DFT results

| compound | space group | system | theory | remark | result |
|---|---|---|---|---|---|
| MnCdS2 | Cm | biaxially strained by -0.5% in the (100) plane | MACE-MPA-0 (machine-learned potential) | - | strain energy 0.291 meV atom⁻¹; half-trace of the in-plane stress tensor (compression negative) -0.385 GPa |
| Mn3HgSe3Te | P3m1 | magnetic ordering: ferromagnetic | PBEsol | - | highest spin moment of any atom 4.404 μ_B |
| Ga5B3N7As | P3m1 | - | TM | - | calculated VBM–CBM gap 0.00 eV |
| MnBSn | P21/m | - | r2SCAN | - | mean distance between the Sn site and its first-shell neighbors 2.344 Å |
| NbMoB2 | Amm2 | - | SevenNet-0 (machine-learned potential) | - | ΔHf -0.72 eV atom⁻¹ |
| AlCr4CuSe8 | F-43m | under uniaxial strain of +2% in the [110] direction | PBEsol | - | net spin moment 0.85 μ_B/atom |
| NiNa2O2 | Immm | - | HSEsol | - | calculated direct band gap 3.550 eV |
| C2H2N2O | Pnma | pressure: 1 GPa | GW (G₀W₀@HSE06) | - | calculated direct band gap 7.765 eV |
| CaB2O4 | Cccm | - | MS-PBEl | doubtful | hole eff. mass (directional harmonic avg.) 1.444 m_0 |
| AlIn4P3Sb2 | Imm2 | same cell size and shape as Ga4AlP3Sb2 | HSE06 | - | calculated direct band gap 1.044 eV |
| AgPdSc2 | Fm-3m | - | PBEsol | - | bulk elastic modulus 108 GPa |
| Pt5RhMg6 | Cmmm | - | PET-MAD-S 1.6 (machine-learned potential) | - | lowest optical phonon frequency at Γ (imaginary shown as negative) 71.23 cm^-1 |
| Zr5N4 | R-3m | - | PET-MAD-S 1.6 (machine-learned potential) | without LO-TO splitting | maximum zone-center phonon frequency (no LO-TO splitting) 483 cm^-1 |
| Zn3Ni2Ti2 | C2/m | - | MACE-MPA-0 (machine-learned potential) | without LO-TO splitting | maximum zone-center phonon frequency (no LO-TO splitting) 257 cm^-1 |
| YPb3 | Pm-3m | - | rev-vdW-DF2 | doubtful | average DOS within approximately ±0.2 eV of the Fermi level 0.562 states/eV per atom; mean Fermi speed 5.990 10⁵ m/s |
| L12 Cu3Pd | - | under uniaxial strain of +0.75% in the [110] direction | OFR2 | - | strain energy 0.411 meV atom⁻¹; uniaxial stress σ (positive in tension) 1.135 GPa |